Simulation summary

According to r2SCAN+rVV10, monoclinic BaTeF (space group C2/m, no. 12) has an average Bader volume per Ba atom of 25.5 Å^3, an average Bader volume per Te atom of 42.5 Å^3 and an average Bader volume per F atom of 14.8 Å^3. According to r2SCAN+U shifted to the HSE06 gap, orthorhombic lithium manganese(II) phosphate (space group Cmcm, no. 63) has an energy at which direct absorption first reaches 1 per micrometre of 5.98 eV, a theoretical offset of the absorption onset above the band gap of 0.58 eV, an energy at which direct absorption first reaches 10 per micrometre of 7.50 eV, a 589 nm absorption coefficient due to k-conserving transitions of 0.00 per μm and a photovoltaic efficiency limit of a 0.5 μm film from direct optical transitions of 0.0 %. According to DFT (r2SCAN), tetragonal yttrium iron palladium carbide (Y2FePdC) (space group P4/mmm, no. 123) has an Y 4d PDOS at EF (states/eV/Y atom) of 0.72, a Fe 3d PDOS at EF (states/eV/Fe atom) of 0.59, a Pd 4d PDOS at EF (states/eV/Pd atom) of 0.16 and a C 2p PDOS at EF (states/eV/C atom) of 0.15. According to DFT (r2SCAN), Mn2RhSi (space group I-4m2) has a magnetic moment per atom of 0.00 μB per atom. According to r2SCAN+rVV10, Na2PbUTe4 (space group P2/m) has a b-axis hole effective mass of 0.43 m_e and a m*h (∥ [101]) of 29 m_e. According to DFT (r2SCAN), A15 InNb3 has a formation energy per atom of -0.05 eV atom⁻¹. According to DFT (r2SCAN), monoclinic samarium pyrosilicate (space group P21/c, no. 14) has a me* (DOS) of 2.6 m_e, an electron effective density of states (Nc) at 300 K of 1.1e+20 per cm³, an energy separation to the next conduction band of 0.00 eV, a valence-band hole effective mass of 4.1 m_e, a mdh* of 4.0 m_e and a Nv at 300 K of 2e+20 per cm³. At the r2SCAN+rVV10 level, triclinic tantalum molybdenum sulfide (TaMo4S10) (space group P1, no. 1) shows a Fermi-level density of states of 0.23 per eV per atom.